HSE06 run on Zr4ZnIn in C2/m, (110) surface, 14.5 Å film finished: calculated energy band gap = 0.00 eV
HSEsol run on Ga2 Ge1 Te1 in I-42d finished: electron effective mass = 0.05 mₑ
MS-B86bl run on CaMgAg₄ intermetallic in F-43m, Au_{Mg} center, 1 in 4 finished: energy of substitution = 0.01 eV
HSE06 run on K2Na2SSe in P4mm, Te substituting for S, 1 in 4 (remark: doubtful: it includes the strain energy of another functional's geometry) finished: energy of substitution = 0.25 eV
r2SCAN run on Bi2 Ge1 O5 in Cm, As_{O} center (site 3 of 4), 1 in 20 (remark: doubtful: it includes the strain energy of another functional's geometry) finished: energy of substitution = 4.90 eV
r²SCAN+rVV10 run on SnAu2F8, sheet finished: ionisation energy = 9.27 eV
r2SCAN run on Zr₂TaFe intermetallic in P4mm finished: enthalpy of formation = 0.03 eV/atom
SevenNet-0 (machine-learned potential) run on HfAgZn in P4/nmm (remark: doubtful: it relaxed to a cell whose proportions differ from the given one's by over 8%) finished: stiffness matrix element C44 = 28.53 GPa, Poisson's ratio (Voigt–Reuss–Hill average) = 0.422, longitudinal wave velocity of the polycrystalline aggregate = 3.343 km s⁻¹, aggregate shear-wave velocity V_S = 1.226 km s⁻¹, Debye temperature (elastic) = 157.4 K
PBEsol run on cubic perovskite strontium titanium trioxide, Gd_{Ti} center, 7.14% Gd finished: a = 3.920 Å, mean dopant-site bond length (CN = 6) = 2.166 Å, lattice volume change on a per-atom basis = 2.269 %
r2SCAN run on As2 Ba1 O8 Pt1 in C2/m, V_{O}⁰ center (site 3 of 3), 36-atom cell finished: calculated largest eigenvalue gap in the neighborhood of the Fermi level = 1.517 eV, calculated energy gap between occupied and unoccupied states = 1.517 eV
MACE-MPA-0 (machine-learned potential) run on HfWCr₄ intermetallic in F-43m, V_{W}⁰ center, 24-atom cell, from the pure elements finished: defect formation enthalpy ΔH_f = 3.40 eV
r²SCAN+SOC run on In3BN4 in P-43m, Si substituting for B, 1 in 8 finished: calculated energy gap between occupied and unoccupied states = 0.000 eV
LDA run on BaPd₂Ga intermetallic in P6₃/mmc, (10-10)-oriented surface, 7.6 Å film (remark: doubtful) finished: electronic density of states near the Fermi level (within about 0.2 eV) = 0.653 states/eV per atom
SOGGA run on C4 Mo1 Si2 Ta1 in P3m1, Ga_{Mo} center, 1 in 4 finished: energy of substitution = 0.56 eV
HSE06 run on SrMnSb₂ (strontium manganese antimonide) in P4/nmm, (100)-oriented surface, 6.5 Å film (remark: not the ground state) finished: electronic density of states near the Fermi level (within about 0.2 eV) = 0.419 states/eV per atom, spin polarization ratio near the Fermi energy = 56.01 %, largest local spin magnetic moment μ_spin = 3.755 μ_B
mTASK run on InGa₂Al₃As₆ (indium gallium aluminum arsenide) in Pmm2 finished: calculated largest eigenvalue gap in the neighborhood of the Fermi level = 1.959 eV, calculated energy gap between occupied and unoccupied states = 1.959 eV
r²SCAN+rVV10 run on In₂SnO₅ (indium tin oxide) in Cmcm, (001)-oriented surface, 10.5 Å film finished: ionisation energy = 7.35 eV
HISS run on Ba2MgPd4Sb3 in P-4m2, neutral B interstitial, 30-atom cell finished: electronic density of states near the Fermi level (within about 0.4 eV) = 0.302 states/eV per atom
PBEsol+DMFT run on Cs2NiPdC4N4Br2 in I4/mmm finished: largest long-lived d-shell local moment in the paramagnetic state = 1.782 μ_B, largest instantaneous d-shell magnetic moment = 1.858 μ_B
r²SCAN-L run on TaRh intermetallic in Pmma (remark: doubtful: it includes the strain energy of another functional's geometry) finished: enthalpy of formation = -0.43 eV/atom
PBEsol run on MoPd2Si3 in Pmc21, (110) surface, 9.6 Å film finished: electronic density of states near the Fermi level (within about 0.2 eV) = 0.392 states/eV per atom
PBEsol run on Zn2GeSiN4 in Pm, neutral N-on-Zn antisite (4-fold site), 32-atom cell, from the pure elements finished: defect formation enthalpy ΔH_f = 4.74 eV
vdW-DF3-opt2 run on Nb₅Al₃ intermetallic in I4/mcm (remark: doubtful: it includes the strain energy of another functional's geometry) finished: enthalpy of formation = -0.23 eV/atom
WC run on ScIrGa2 in P21/m, (001) surface, 14.4 Å film finished: electronic density of states near the Fermi level (within about 0.2 eV) = 0.584 states/eV per atom